Simulation summary

formula & system & theory & remark & ΔE$_B$(Cl 2p) relative to Cl_Te (q = +1) [eV] \\
\hline
cadmium telluride & pair made of a cadmium vacancy defect and chlorine at the tellurium position, charge -1, atom: Cl with 3 Cd at 2.74 Å, part of the defect & PBEsol ΔSCF on r2SCAN geometries & such values missed their lab check, which had only other elements & -0.47 \\